{"compound": "(11-20)-oriented YAuGe surface", "space_group": "#186", "system": "4.5 Å slab", "method": "PBE", "mean distance to the nearest neighbour [Å]": 2.776, "distance between the film's outermost nuclei [Å]": 2.528, "shortest distance between two atoms [Å]": 2.694}
{"compound": "NiCo2Si6", "space_group": "Immm", "system": "(100) surface, 7.5 Å film", "method": "PBEsol", "mean distance to the nearest neighbour [Å]": 2.296, "distance between the film's outermost nuclei [Å]": 5.800, "shortest distance between two atoms [Å]": 2.267}
{"compound": "(111)-oriented fluorite-type BaCl2 surface", "system": "8.5 Å slab", "method": "PBE", "mean distance to the nearest neighbour [Å]": 3.167, "distance between the film's outermost nuclei [Å]": 6.433, "shortest distance between two atoms [Å]": 3.143}
{"compound": "HfSnSe4", "space_group": "#10", "system": "2D sheet, 2-layer", "method": "PBE+D3(BJ)", "mean distance to the nearest neighbour [Å]": 2.686, "height between the outermost atoms [Å]": 9.347, "mean spacing of the layers [Å]": 6.145}
{"compound": "AuCuSb", "space_group": "Pmm2", "system": "(010) surface, 10.5 Å film", "method": "PBEsol", "mean distance to the nearest neighbour [Å]": 2.639, "distance between the film's outermost nuclei [Å]": 8.740, "shortest distance between two atoms [Å]": 2.523}
{"compound": "(11-20)-oriented InAlCTe surface", "space_group": "#160", "system": "7.7 Å slab", "method": "PBEsol", "mean distance to the nearest neighbour [Å]": 2.159, "distance between the film's outermost nuclei [Å]": 6.562, "shortest distance between two atoms [Å]": 1.885}
{"compound": "(100)-oriented SnSiO4 surface", "space_group": "#4", "system": "9.3 Å slab", "method": "PBE", "mean distance to the nearest neighbour [Å]": 1.701, "distance between the film's outermost nuclei [Å]": 7.117, "shortest distance between two atoms [Å]": 1.613}
{"compound": "(11-20)-oriented rhombohedral Bi surface", "system": "11.5 Å slab", "method": "PBE", "mean distance to the nearest neighbour [Å]": 3.005, "distance between the film's outermost nuclei [Å]": 8.799, "shortest distance between two atoms [Å]": 2.915}
{"compound": "AgCuAl2", "space_group": "Imm2", "system": "(100) surface, 7.3 Å film", "method": "PBE", "mean distance to the nearest neighbour [Å]": 2.589, "distance between the film's outermost nuclei [Å]": 5.848, "shortest distance between two atoms [Å]": 2.482}
{"compound": "(001)-oriented Ruddlesden-Popper Sr2FeO4 surface", "system": "12.4 Å slab", "method": "PBE", "mean distance to the nearest neighbour [Å]": 2.105, "distance between the film's outermost nuclei [Å]": 10.07, "shortest distance between two atoms [Å]": 1.905}
{"compound": "(001)-oriented epsilon-FeSi-type NiSi surface", "system": "11.3 Å slab", "method": "PBE", "mean distance to the nearest neighbour [Å]": 2.333, "distance between the film's outermost nuclei [Å]": 9.978, "shortest distance between two atoms [Å]": 2.272}
{"compound": "(0001)-oriented CrSi2-type TaGe2 surface", "system": "13.5 Å slab", "method": "PBEsol", "mean distance to the nearest neighbour [Å]": 2.611, "distance between the film's outermost nuclei [Å]": 11.64, "shortest distance between two atoms [Å]": 2.549}
{"compound": "In3Ga2As5", "space_group": "Cm", "system": "(010) surface, 6.4 Å film", "method": "PBE", "mean distance to the nearest neighbour [Å]": 2.543, "distance between the film's outermost nuclei [Å]": 4.840, "shortest distance between two atoms [Å]": 2.456}
{"compound": "LuTiN2", "space_group": "P4/mmm", "system": "(110) surface, 4.5 Å film", "method": "PBEsol", "mean distance to the nearest neighbour [Å]": 2.089, "distance between the film's outermost nuclei [Å]": 2.422, "shortest distance between two atoms [Å]": 1.950}
{"compound": "(010)-oriented Ag2O3 surface", "space_group": "#43", "system": "6.5 Å slab", "method": "PBE", "mean distance to the nearest neighbour [Å]": 1.981, "distance between the film's outermost nuclei [Å]": 5.207, "shortest distance between two atoms [Å]": 1.962}
{"compound": "alpha-GeTe", "space_group": "R3m", "system": "(11-20) surface, 6.2 Å film", "method": "PBEsol", "mean distance to the nearest neighbour [Å]": 2.672, "distance between the film's outermost nuclei [Å]": 4.038, "shortest distance between two atoms [Å]": 2.565}
{"compound": "NaLiC2", "space_group": "Imm2", "system": "(100) surface, 8.1 Å film", "method": "PBE", "mean distance to the nearest neighbour [Å]": 1.819, "distance between the film's outermost nuclei [Å]": 6.919, "shortest distance between two atoms [Å]": 1.262}
{"compound": "(100)-oriented In2Ga3PAs4 surface", "space_group": "#119", "system": "4.1 Å slab", "method": "PBEsol", "mean distance to the nearest neighbour [Å]": 2.430, "distance between the film's outermost nuclei [Å]": 3.032, "shortest distance between two atoms [Å]": 2.396}
{"compound": "HfZr3Se8", "space_group": "#164", "system": "2D sheet, 1 ML", "method": "PBE+D3(BJ)", "mean distance to the nearest neighbour [Å]": 2.681, "height between the outermost atoms [Å]": 3.187, "lattice constant a [Å]": 7.503}
{"compound": "KIn3", "space_group": "Fm-3m", "system": "(110) surface, 8.0 Å film", "method": "PBEsol", "mean distance to the nearest neighbour [Å]": 3.227, "distance between the film's outermost nuclei [Å]": 7.147, "shortest distance between two atoms [Å]": 3.118}
{"compound": "(001)-oriented HfTiN2 surface", "space_group": "#59", "system": "5.3 Å slab", "method": "PBE", "mean distance to the nearest neighbour [Å]": 2.138, "distance between the film's outermost nuclei [Å]": 3.841, "shortest distance between two atoms [Å]": 2.135}
{"compound": "(110)-oriented W3Mo2 surface", "space_group": "#12", "system": "8.4 Å slab", "method": "PBEsol", "mean distance to the nearest neighbour [Å]": 2.588, "distance between the film's outermost nuclei [Å]": 7.215, "shortest distance between two atoms [Å]": 2.515}
{"compound": "(11-20)-oriented MgHg2S3 surface", "space_group": "#156", "system": "6.2 Å slab", "method": "r2SCAN", "mean distance to the nearest neighbour [Å]": 2.449, "distance between the film's outermost nuclei [Å]": 4.535, "shortest distance between two atoms [Å]": 2.376}
{"compound": "(010)-oriented Ta2S5 surface", "space_group": "#59", "system": "7.5 Å slab", "method": "PBEsol", "mean distance to the nearest neighbour [Å]": 2.272, "distance between the film's outermost nuclei [Å]": 5.800, "shortest distance between two atoms [Å]": 2.176}
{"compound": "(101)-oriented CaCo2As2 surface", "space_group": "#139", "system": "3.7 Å slab", "method": "PBE", "mean distance to the nearest neighbour [Å]": 2.372, "distance between the film's outermost nuclei [Å]": 3.189, "shortest distance between two atoms [Å]": 2.210}
{"compound": "(10-11)-oriented Na3As-type Na3Sb surface", "system": "8.3 Å slab", "method": "PBEsol", "mean distance to the nearest neighbour [Å]": 3.126, "distance between the film's outermost nuclei [Å]": 8.696, "shortest distance between two atoms [Å]": 3.046}
{"compound": "AlSb", "space_group": "F-43m", "system": "(110) surface, 6.5 Å film", "method": "PBEsol", "mean distance to the nearest neighbour [Å]": 2.661, "distance between the film's outermost nuclei [Å]": 4.867, "shortest distance between two atoms [Å]": 2.649}
{"compound": "(100)-oriented CoB surface", "space_group": "#62", "system": "5.1 Å slab", "method": "PBEsol", "mean distance to the nearest neighbour [Å]": 1.902, "distance between the film's outermost nuclei [Å]": 4.006, "shortest distance between two atoms [Å]": 1.810}
{"compound": "VSn2SSe5", "space_group": "#8", "system": "2D sheet, 1 ML", "method": "PBE+D3(BJ)", "mean distance to the nearest neighbour [Å]": 2.506, "height between the outermost atoms [Å]": 3.055, "lattice constant a [Å]": 6.470, "lattice constant b [Å]": 11.26}
{"compound": "(11-20)-oriented Sn2STe surface", "space_group": "#166", "system": "4.3 Å slab", "method": "PBEsol", "mean distance to the nearest neighbour [Å]": 2.696, "distance between the film's outermost nuclei [Å]": 2.068, "shortest distance between two atoms [Å]": 2.612}
{"compound": "(001)-oriented Ta2NbSi6 surface", "space_group": "#21", "system": "13.1 Å slab", "method": "PBEsol", "mean distance to the nearest neighbour [Å]": 2.573, "distance between the film's outermost nuclei [Å]": 11.10, "shortest distance between two atoms [Å]": 2.527}
{"compound": "(001)-oriented body-centered cubic Mo surface", "system": "9.5 Å slab", "method": "PBE", "mean distance to the nearest neighbour [Å]": 2.645, "distance between the film's outermost nuclei [Å]": 7.575, "shortest distance between two atoms [Å]": 2.621}